Ca3Mo2O12Si3 (Ia-3d, No. 230)
functional: PBEsol+U
maximum polar-mode LO frequency ω_LO: 960 1/cm

Ba3SiO5 (I4/mcm)
functional: DFT (r2SCAN)
maximum polar-mode LO frequency ω_LO: 953 1/cm

BiSe2 (C2/m, No. 12)
functional: r2SCAN and r2SCAN+rVV10
maximum polar-mode LO frequency ω_LO: 199 1/cm

Ag2CaF8Zr (I-4, No. 82)
functional: DFT (r2SCAN)
maximum polar-mode LO frequency ω_LO: 511 1/cm

F7HfLa (P21, No. 4)
functional: DFT (r2SCAN)
maximum polar-mode LO frequency ω_LO: 632 1/cm

Mg3HgSe4 (P-43m)
functional: r2SCAN and r2SCAN+rVV10
maximum polar-mode LO frequency ω_LO: 329 1/cm

Ag2CdGeS4 (Pna21)
functional: DFT (r2SCAN)
maximum polar-mode LO frequency ω_LO: 399 1/cm

CLa2N2O4Si (P21/c, No. 14)
functional: DFT (r2SCAN)
maximum polar-mode LO frequency ω_LO: 2098 1/cm

HgSe4SiTl2 (I-42m, No. 121)
functional: r2SCAN and r2SCAN+rVV10
maximum polar-mode LO frequency ω_LO: 415 1/cm

BiO3Sc (C2/c, No. 15)
functional: DFT (r2SCAN)
maximum polar-mode LO frequency ω_LO: 643 1/cm

cuprite (Cu2O)
functional: DFT (r2SCAN)
maximum polar-mode LO frequency ω_LO: 670 1/cm

O3SbY3 (C2/m, No. 12)
functional: DFT (r2SCAN)
maximum polar-mode LO frequency ω_LO: 590 1/cm

Mo2Te6W (P3m1, No. 156)
functional: r2SCAN and r2SCAN+rVV10
maximum polar-mode LO frequency ω_LO: 293 1/cm

B2KO6Sb (Cc, No. 9)
functional: DFT (r2SCAN)
maximum polar-mode LO frequency ω_LO: 1499 1/cm

AgNi2RuO6 (R3)
functional: r2SCAN+U and HSE06
maximum polar-mode LO frequency ω_LO: 631 1/cm

AlGaSb2 (P-4m2, No. 115)
functional: r2SCAN and r2SCAN+rVV10
maximum polar-mode LO frequency ω_LO: 340 1/cm